At the r2SCAN meta-GGA level, YbMn$_2$Ge$_2$ [I4/mmm] (+0.8% biaxial strain in the (001) plane) (remark: not the ground state; 4f moments left out) shows a net magnetization of 1.53 μ_B/atom.
At the r2SCAN meta-GGA level, Mg$_6$MnAs$_2$ [P$\bar{6}$2m] (P-62m order with 42% unlike pairs) (remark: not the ground state) shows a net magnetization of 0.42 μ_B/atom.